r²SCAN gives Ge2Si2O7 (P2_1, no. 4) a net magnetic moment of 0.00 μB/atom. r²SCAN predicts that Ti2GaN (R-3m, no. 166) has a net magnetic moment of 0.00 μB/atom.